Computed values

* uncovered, distorted (100) face of TaN in its cubic phase, surface Ta atom (bonded to 5 N, and to O of the adsorbate; 0.2 Å below the adsorbate-free surface's top heavy atom) beside intact adsorbed MoOCl4, surface concentration Γ = 0.65 nm⁻²: r2SCAN ΔSCF on r2SCAN+rVV10 geometries (remark: its lab check passed, but had no case like this; the thin slab distorts; the surface is metastable, as it has a lower form; partly dissociated, with a bond stretched by over 18%; the slab is probably too thin, so it may be 0.4 eV off; its calibration, in a metal, may not carry over; at best metastable, as a reacted form is lower) core-level Ta 4f7/2 binding energy (from the Fermi level, calibrated to one measured line) 24.27 eV